Relaxed structures from a DFT study of the aqueous cleavage of the Si-O bond of Si(CH2CH2CF3)(OH)2-OSiH3 (a cluster model of a low-k film or a silane's monolayer) by acid hydrolysis with H3O⁺; 3 further explicit waters

They can include metastable forms and fragments. Learned potentials proposed many of the starting structures.

The reactants' complex (3 C, 3 F, 18 H, 7 O and 2 Si atoms, charge +1, singlet), relaxed in B3LYP-D4 in a continuum of water:
33
pbc="F F F"
O 0.258 -0.746 0.212
Si 0.071 0.879 0.296
O 1.267 1.482 -0.689
C -1.6 1.352 -0.358
C -2.81 1.34 0.587
C -3.156 -0.01 1.162
F -4.288 0.031 1.901
F -3.35 -0.955 0.212
F -2.188 -0.497 1.984
O 0.317 1.457 1.795
Si 0.231 1.335 3.436
O 2.948 -0.216 -1.766
O -0.587 -2.015 -2.112
O 2.789 -1.815 0.322
O 1.573 -1.313 -3.546
H 1.145 -1.156 0.357
H 1.444 2.435 -0.724
H -1.802 0.738 -1.251
H -1.493 2.385 -0.732
H -3.71 1.686 0.058
H -2.658 2.013 1.445
H 1.329 2.144 4.012
H 0.38 -0.081 3.845
H -1.074 1.859 3.903
H 2.355 0.518 -1.41
H 3.021 -0.874 -1.007
H 2.401 -0.696 -2.536
H -0.368 -1.586 -1.253
H -1.395 -1.573 -2.414
H 2.863 -2.773 0.178
H 3.36 -1.619 1.083
H 0.744 -1.617 -3.079
H 1.985 -2.113 -3.911

The products' complex (3 C, 3 F, 18 H, 7 O and 2 Si atoms, charge +1, singlet), relaxed in B3LYP-D4 in a continuum of water:
33
pbc="F F F"
O 1.408 0.465 0.017
Si 1.028 -0.757 1.042
O 0.176 -0.022 2.271
C 0.006 -2.09 0.265
C 0.639 -2.733 -0.975
C -0.244 -3.772 -1.622
F -0.552 -4.796 -0.789
F -1.425 -3.266 -2.051
F 0.347 -4.33 -2.707
O -0.706 1.414 -1.277
Si -1.501 0.694 -2.547
O -0.096 2.572 2.316
O 2.412 -1.425 1.606
O 2.063 2.957 1.042
O -1.962 3.019 0.538
H 0.652 0.847 -0.511
H -1.203 2.01 -0.662
H -0.967 -1.639 0.009
H -0.196 -2.853 1.036
H 1.586 -3.237 -0.731
H 0.852 -1.984 -1.753
H -2.631 -0.134 -2.059
H -2.021 1.719 -3.486
H -0.495 -0.156 -3.219
H -0.149 -0.544 3.022
H -0.845 2.791 1.669
H 0.795 2.832 1.847
H -0.058 1.563 2.376
H 3.085 -0.867 2.027
H 2.858 2.992 1.598
H 2.063 2.062 0.628
H -2.072 3.948 0.274
H -2.847 2.72 0.808

An intermediate (3 C, 3 F, 18 H, 7 O and 2 Si atoms, charge +1, singlet), relaxed in B3LYP-D4 in a continuum of water:
33
pbc="F F F"
O -1.216 -1.902 -0.86
Si -0.186 -0.658 -0.51
O 1.441 -0.818 -0.799
C -0.812 0.843 0.414
C 0.308 1.659 1.068
C -0.196 2.846 1.849
F -0.896 3.721 1.085
F 0.818 3.553 2.405
F -1.017 2.495 2.869
O 0.277 -1.519 1.194
Si 1.78 -2.164 1.638
O 0.226 2.502 -2.576
O -0.553 0.047 -2.172
O -0.142 -1.41 -4.29
O -1.542 -1.61 2.996
H -1.242 -2.63 -0.223
H 1.777 -0.571 -1.672
H -1.516 0.49 1.185
H -1.39 1.48 -0.272
H 0.894 1.054 1.775
H 1.009 2.057 0.318
H 2.788 -1.092 1.738
H 1.541 -2.761 2.972
H 2.18 -3.208 0.676
H 1.156 2.566 -2.846
H -0.465 -1.546 1.902
H 0.179 2.982 -1.732
H -0.237 0.99 -2.358
H -0.398 -0.526 -2.994
H 0.565 -2.059 -4.144
H -0.922 -1.941 -4.52
H -1.905 -0.726 3.168
H -2.304 -2.144 2.716
